First-principles data

Task: estimate the Boltzmann equation in r²SCAN result for ZnPtO2 in No. 115 (temperature: 300) (remark: without scattering by electrons).
Answer: directionally averaged lattice thermal conductivity κL at 300 K from the r2SCAN phonon BTE 29.19 W/mK, r2SCAN phonon thermal conductivity κph in the direction of poorest heat conduction at 300 K 14.27 W/mK and ratio of the largest to the smallest principal lattice thermal conductivity at 300 K calculated with r2SCAN 2.6